hafnium titanium tantalum nitride HfTiTaN₃ in P3̄m1; r2SCAN; V/N: 10.6 Å^3/atom